DFT results

crystal; case; theory; remark; C-H distance at the transition state (a bond that the reaction forms) [Å]; Ga-C distance at the transition state (a bond that the reaction breaks) [Å]; In-H distance at the transition state (a bond that the reaction breaks) [Å]; lower bound on the transition state's imaginary frequency [cm-1]
otherwise clean InN(10-10); "reaction Ga(CH3)2* + H* → GaCH3* + CH4(g) (elimination from an adsorbed fragment; the group's CH3 leaves with the other site's H) at two bonded surface atoms (In-H and N-Ga(CH3)2), 1.61 nm² cell"; r²SCAN+rVV10; "a carrier lies partly on the slab's underside; the surface rearranged as it relaxed"; 1.48; 2.20; 1.96; 1255